Computed values

According to HSE06, BaCa3O4 [Cmmm] (at p = 6 GPa) has a lattice parameter along the a axis of 6.993 Å, a b-axis length of 9.848 Å, a c of 3.463 Å, a crystallographic density Dx of 4.479 g/cm³, an average nearest-neighbor distance of 2.410 Å and a min. O–1NN distance of 2.354 Å.